Simulation summary

According to HSE06 on r2SCAN geometries, a Ga atom (bonded to 5 O; 3.95 Å from the defect) at an O vacancy (charge 0; the missing O was bonded to 2 In and 2 Ga; nearest metals Ga at 1.5 Å, In at 1.9 Å, In at 2.3 Å, Ga at 2.5 Å and Ga at 3.4 Å) in a-InGaO (In:Ga = 1:2) (remark: such values missed their lab check; a learned potential made the glass) has a ⁷¹Ga NMR quadrupolar coupling parameter C_Q of 14.6 MHz.

At the LAK level, Li2IrIn (F-43m, No. 216) (r2SCAN-relaxed structure) shows an average Fermi velocity of 9.10 ×10⁵ m/s.

According to PBEsol ΔSCF on r2SCAN geometries, a pair made of gallium substituting for aluminum and the oxygen self-interstitial (Ga(Al)–O(i)) in α-Al2O3 (charge -2, atom: Al with 7 O at 1.83 to 2.36 Å, 1.9 Å from the defect) (remark: such values missed their lab check, which had only other elements) has an Al 2p BE shift vs. pristine crystal of -0.61 eV.

At the harmonic transition-state theory on r2SCAN+rVV10//rev-vdW-DF2 level, Al(C2H5)I* → AlI* + C2H5* on Al-terminated Al3Ti(110) (remark: the same calculation in rev-vdW-DF2 missed its lab check on barriers) shows a log10 of the forward rate constant in s⁻¹ at 200 °C of 7.7, a log10 of the forward rate constant in s⁻¹ at 300 °C of 8.5, a log10 of the forward rate constant in s⁻¹ at 400 °C of 9.0 and a log10 of the backward rate constant in site⁻¹ s⁻¹ at 300 °C and unit coverages of 12.8.

At the HSE06 on r2SCAN geometries level, an O atom (bonded to 4 In at 2.09 to 2.24 Å) in a-InGaO (In:Ga = 3:1) (pristine, quenched model 4) (remark: such values missed their lab check; a learned potential made the glass) shows a ¹⁷O quadrupolar coupling constant C_Q of 1.82 MHz.

At the RPBE//rev-vdW-DF2 level, the reaction Si(CH3)(OCH(CH2N(CH3)2)(CH3))* → dmap* + SiCH3* on Ni(111) (dmap: 1-dimethylamino-2-propoxide) (remark: not checked against measurements) shows a ΔrE for separately adsorbed species of 0.15 eV.

At the DFT-HSE06 level, O vacancy near the amorphous Al2O3/amorphous InGaZn4O7 interface (a-InGaZn4O7 side, 0.2 Å from interface 2, local coordination 1 Al + 1 In + 1 Zn) (remark: one site in one model) shows a M_tot (spin) for charge state +2 of 0.00 μ_B and a shortest Zn–In separation across the vacancy, charge state +2 of 3.83 Å.

According to HSE06 on r2SCAN geometries, a Ga atom (neighbours O at 1.83, 1.88 and 1.93 Å; H at 1.53 Å; nearest metal In at 2.99 Å; 1.53 Å from the defect) at an O vacancy holding two H (charge 0; as two H on metals; the missing O was bonded to 1 In, 1 Ga and 1 Zn; nearest metals Ga at 2.0 Å, Zn at 2.2 Å, In at 2.2 Å, Ga at 3.0 Å and Zn at 3.7 Å) in a-InGaZnO4 (low density, 4.75 g/cc) (remark: such values missed their lab check; a learned potential made the glass) has a ⁷¹Ga NMR quadrupolar coupling parameter C_Q of -31.5 MHz and an electric field gradient asymmetry parameter of 0.28.

According to binary-encounter-Bethe (BEB) theory on Hartree-Fock orbitals with an ωB97M-V threshold, gaseous WCl5(OMe2) (name: pentachloro(dimethyl ether)tungsten) (remark: not checked against measurements; its ionization threshold is unsure; Hartree-Fock's electronic state may differ from DFT's) has a maximum total electron ionization cross section σ_max of 25.7 Å² and an electron energy at which the ionization cross section peaks of 76 eV.

According to LAK on r2SCAN geometries, an O atom (bonded to 3 In and 1 Ga at 2.07 to 2.20 Å) in a-InGaZnO (In:Ga:Zn = 2:1:1) (pristine, quenched model 6) (remark: such values missed their lab check; a learned potential made the glass) has a ¹⁷O quadrupolar coupling constant C_Q of 3.04 MHz.

At the DFT-PBEsol level, the band of the antisymmetric B-H stretch of BH2 bonded to Si (one mode per cell) at the reacting site after the step BH3(g) → BH2* + H* (at two bonded surface atoms (bare Si and bare Si)) on otherwise H-covered Si(110) (1.3 nm² cell) (remark: not checked against measurements; the product may have lower forms; rough, from few k-points) shows an IR band intensity per simulation cell (sum over both field directions parallel to the surface) of 63 km/mol.

According to r2SCAN+rVV10, the clean TiN(100) surface after uptake of 1.4 H atoms/nm² (in-plane supercell area: 0.71 nm2) (remark: from a provisional projection) has an average H–Ti ICOHP of added H bonded to 1 Ti of -3.38 eV and a mean H-Ti bond order (ICOBI) for added H bonded to 1 Ti of 0.71.

According to r2SCAN+rVV10, the Ir/o-Hf0.5Zr0.5O2/Ir stack in short circuit ((001)-oriented Pca2_1 film, (111)-oriented metal) (tFE = 8 cation layers, ordered cations, fcc-Ir strained to the FE lattice, abrupt monodomain model, P vs. cubic fluorite, layer 1 at the interface P points away from) (remark: not checked against measurements; the electrode is strained by up to 6.7%) has a Fermi-level density of states of cation layer 7 of 0.0045 per eV per cation and a Fermi-level density of states of cation layer 8 of 0.064 per eV per cation.

At the scalar-relativistic r2SCAN level, an isolated system of one neutral oxygen atom and one neutral indium atom (different orbitals for different spins, lowest state found) shows a net number of unpaired electrons at 0.5 Å of 1, a net number of unpaired electrons at 0.6 Å of 1, a net number of unpaired electrons at 0.7 Å of 1, a net number of unpaired electrons at 0.8 Å of 1, a net number of unpaired electrons at 0.9 Å of 1 and a net number of unpaired electrons at 1 Å of 1.

At the PBE0-D3(BJ)//ωB97X-D3(BJ) level, the gas-phase dissociative electron attachment e⁻ + GaH2(OMe) → GaH(OMe) + H⁻ (remark: not checked against measurements) shows a thermochemical threshold at 0 K of 2.63 eV.

According to LAK with a full core hole on r2SCAN geometries, the mean spectrum of 8 random O atoms in a-InGaZnO (In:Ga:Zn = 2:2:1) (pristine structure from quench run 1, 1 eV line broadening, absolute energy scale set by the measured peak of ZnO) (remark: such values missed their lab check; a learned potential made the glass) has an O K-edge XANES onset energy at σ = 0.25 Mb of 531.95 eV, an O K-edge absorption centroid position in the 528–548 eV window of 538.33 eV, an O K-edge XAS peak position (1st of 2 peaks) of 533.9 eV and an O K-edge XAS peak position (peak 2 of 2) of 536.7 eV.

According to optB88-vdW on rev-vdW-DF2 geometries, an ordered monolayer of the phosphonic acid C12H27O3P (R-PO(OH)2 → RPO3H* + ½ H2, R = dodecyl) on clean rhodium (111) surface (surface density 3.22 molecules per nm², 1 in each cell) (remark: this kind of calculation missed its lab check; such changes were mostly too negative; noisy by about 0.05 eV) has a work function shift ΔΦ on coating of -1.36 eV.

At the optB88-vdW//rev-vdW-DF2 level, the reaction Mo(NH2)Br4* → Mo(HBr)(NH)Br3* on Mo/N-terminated β-Mo2N(001) (remark: this method puts whole depositions too far uphill) shows a ΔrE for separately adsorbed species of 1.45 eV.

At the transition-state theory on HSE06-D3(BJ)//r2SCAN+rVV10 level, the reaction Si-H* + SiMe3(NMe2) → Si-NMe2* + SiHMe3 (SiMe3(NMe2) = (dimethylamino)trimethylsilane) on dimerized (100) face of Si0.5Ge0.5 (2×1 reconstruction, every dimer atom singly H-terminated) (at a gas pressure of 10 Pa, in a 1.22 nm² simulation cell) (remark: r2SCAN+rVV10 missed its lab check on sticking probabilities; one random arrangement of the alloy; with estimated vibrations) shows a log10 of the net turnover frequency in s⁻¹ at 150 °C, neglecting competing reactions of -11.8, a log10 of the net turnover frequency in s⁻¹ at 250 °C, neglecting competing reactions of -9.9, a log10 of the net turnover frequency in s⁻¹ at 350 °C, neglecting competing reactions of -8.6 and a log10 of the net turnover frequency in s⁻¹ at 450 °C, neglecting competing reactions of -7.6.

According to RPBE, C diffusion along the coincidence interface of Rh(111) with Si-terminated 3C-SiC(111) (coincidence-site match of 4:3 surface cells, θ = 30°, SiC strain 0.7%, 0.7%) (remark: the same calculation in r2SCAN missed its lab check; an idealized interface) has an interstitial C migration energy along [-101] of 1.31 eV and an interstitial C migration energy along [1-21] of 1.31 eV.

At the PW6B95-D3(BJ)//ωB97X-D3(BJ) level, the gas-phase reaction Hf(CH3)2Cp2 + Si(O)(OSiH3)2 → Hf(OSi(OSiH3)2(cyclo[CHCHCHCHCH]))(CH3)2Cp (second reactant: a molecular model of a silanone, which is an Si=O; surface modeled: silica) (remark: not checked against measurements) shows a H(TS) − H(separated reactants) at 298 K on the singlet (S = 0) surface of -25.8 kJ/mol.

At the ωB97X-D3(BJ) level, the reactant complex of the gas-phase abstraction Ni(tmeda)Cl2 + SiH3 → Ni(tmeda)Cl + SiH3Cl (doublet; tmeda: tetramethylethylenediamine) shows a net unpaired spin population on the atoms from the first reactant of 1.15.

At the ωB97M-V//ωB97X-D3(BJ) level, gaseous W(CO)4(PF3) (name: tetracarbonyl(trifluorophosphine)tungsten) shows a ΔE for cation relaxation from the neutral equilibrium structure of -0.29 eV and a negative-ion energy change on relaxing from the neutral's geometry of -0.25 eV.

According to r2SCAN+rVV10, wurtzite AlN with Dy on 8.33% of the cation sites (stress-free, one quasi-random Al44Dy4N48 cell) (remark: this method missed its lab check) has a high-frequency dielectric constant perpendicular to the c axis of 4.48 and an ion-clamped dielectric constant parallel to c of 4.65.

According to r2SCAN+rVV10, tetrakis(dimethylamido)hafnium adsorbed on a full inhibitor layer of benzaldehyde (bound by benzaldehyde → C7H5O* + ½ H2; 2.5 per nm²) on pristine Ru(0001) (1.57 nm² periodic slab model) (remark: not checked against measurements) has a molecular adsorption energy, E(surface + molecule) − E(surface) − E(molecule) of -0.94 eV.

At the r2SCAN+rVV10 level, HfO2 (T phase, P42/nmc symmetry) (-1% biaxial strain relative to the polar phase's (111) plane, lowest-energy orientation for this phase) shows a density of 10.659 g/cc and an effective polar phonon frequency ω_eff of 104 1/cm.

At the transition-state theory on HSE06-D3(BJ)//r2SCAN+rVV10 level, HfCl4 adsorbed on a full inhibitor layer of (3-aminopropyl)triethoxysilane (bound by APTES + H* → SiC7H18NO2* + C2H6O; 1.4 per nm²) on amorphous SiO2 surface with an OH density of 4.1 nm⁻² (1.45 nm² periodic slab model) (remark: not checked against measurements; one patch of a glass that a learned potential made; the slab has a lower form; with estimated vibrations) shows an Ea(molecular desorption, 250 °C) in the Arrhenius rate law of 0.88 eV, a log10 of the molecular desorption rate constant in s⁻¹ at 150 °C of 7.5, a log10 of the molecular desorption rate constant in s⁻¹ at 250 °C of 9.5 and a log10 of the molecular desorption rate constant in s⁻¹ at 350 °C of 10.8.

At the transition-state theory with Eckart tunneling on ωB97M-V//ωB97X-D3(BJ) level, the gas-phase reaction HfCpCl3 + SiH(OSiH3)3 → HfHCl3 + Si(OSiH3)3(cyclo[CHCHCHCHCH]) (second reactant: a molecular model of a hydride; surface modeled: silica) (remark: not checked against measurements; another of the model's groups binds in the highest saddle, which may lie too low) shows a log10 per-collision reaction probability (HPL, 100 °C) of -26.7, a log10 per-collision reaction probability (HPL, 200 °C) of -22.6, a log10 per-collision reaction probability (HPL, 300 °C) of -20.0 and a log10 per-collision reaction probability (HPL, 400 °C) of -18.1.

According to LAK + Landauer transport, C at the asymmetric 35.4° grain boundary (1 -4 1)/(-11 -4 5) (Σ27) in bcc Mo (lowest-energy configuration found, 3.17 solute atoms/nm²) (remark: the same calculation in r2SCAN missed its lab check on pure metals' clean boundaries; the solute changed the boundary's structure) has an increase in resistance-area product over the clean boundary of 0.122 fΩ m², an areal resistance of 1.12 fΩ m², an average electron reflection coefficient, incident from the (1 -4 1) grain of 57.2 %, an average electron reflection coefficient, incident from the (-11 -4 5) grain of 56.4 % and a Landauer G/A of 0.5080 ×10¹⁵ S/m².

At the RPBE level, off-center substitutional N at the Al site in HfAl (Cmcm, No. 63) (remark: not checked against measurements) shows a ΔEf relative to the most stable N site (Hf-rich limit set by E_f = 0 for a native defect) of 1.11 eV, a ΔEf relative to the most stable N site (Al-rich limit set by E_f = 0 for a native defect) of 2.28 eV and a ΔEf relative to the most stable N site (midpoint chemical potentials) of 1.69 eV.

According to ωB97M-V/SMD//B3LYP-D4, the aqueous cleavage of the Ge-H bond of GeH(GeH3)2-H (a cluster model of germanium) by water (2 further explicit waters, in pure water, direct path with no adduct) (remark: this method missed its lab check) has a Gibbs energy change ΔG for forming the prereaction complex from the separated reactants at 25 °C of 19.4 kJ/mol, a free energy barrier measured from the isolated reactants at 25 °C for forming Ge–O and breaking Ge–H with H transfer of 214.8 kJ/mol and a relative free energy of the product complex (PC) at 25 °C, with the sum of the isolated reactants set to zero of 26.9 kJ/mol.

At the PBE0-D3(BJ)//ωB97X-D3(BJ) level, gaseous W(CO)(N2)⁺ (sextet, cation of: carbonyl(dinitrogen)tungsten) shows an electronic energy difference E(quartet) − E(sextet) of 0.36 eV.